Simulation summary

Compound; Space group; Functional; Calculated energy band gap [eV]
PdGe2; Cmce; SG4; 0.00
OPbTi3; No. 221; optB88-vdW; 0.00